| crystal | symmetry | method | ΔEf [eV per atom] |
|---|---|---|---|
| AgAl3 | Pmmn | r2SCAN meta-GGA | -0.01 |